DFT results

Compound; System; Method; Remark; Si 2p BE shift vs. the same atom without the defect [eV]
SiO₂ on (110)-oriented Si; "Si atom (bonded to 3 Si at 2.35 to 2.37 Å; 0.0 Å from the defect's centre; 0.6 Å into the Si from the interface) at a Si dangling bond (backed by three Si, a centre of the Pb family) (charge -1; 0.6 Å into the Si from the interface) in a stack"; r²SCAN ΔSCF on HSE06 geometries; "atoms' shifts narrowly missed their lab check; one small model of the interface; the frozen core made Si's shifts 12% too large in test molecules"; -1.55